DFT results

| formula | symmetry | system | method | remark | result |
|---|---|---|---|---|---|
| Pb1 Rh2 Si1 | #59 | (001) surface | PET-MAD, on a structure that it relaxed and DFT didn't | - | COOH adsorption energy from relaxation with a machine-learned potential -0.85 eV; HCOO adsorption energy from relaxation with a machine-learned potential -1.19 eV; COOH adsorption energy minus HCOO adsorption energy, relaxed and evaluated with a machine-learned interatomic potential 0.35 eV |
| Ba1 Pt1 Sb1 Sr1 | #216 | (331) surface | r²SCAN+rVV10 | - | E_surf 0.3 J/m^2 |
| Ir3 Te8 | #148 | (10-11) surface | RPBE | - | hydrogen adsorption energy calculated with the RPBE functional -0.62 eV; sulfur adsorption energy calculated with the RPBE functional 0.06 eV; RPBE adsorption energy of H relative to that of S -0.68 eV |
| As4 Cs1 I1 O6 | #191 | - | optB86b-vdW | - | V/N 20 A^3/atom |
| GaAs, doped with 10^18.85 cm⁻³ Mg, grown at 900 °C with anion share 0.54 | - | - | VASP (PBEsol) | in holes, at the solubility limit | log10 of the doping limit in cm⁻³ 19.80 |
| Ba2 Fe1 O6 Y1 | #225 | - | r²SCAN+U | - | net magnetization 0.0 Bohr magnetons per atom |
| NaGeSbTe3 | P3m1 | - | r²SCAN+rVV10 | - | formation energy per atom -0.4 eV per atom |
| K1 Te6 Th2 | #38 | - | DFT-PBE | - | net magnetization 0.0 Bohr magnetons per atom |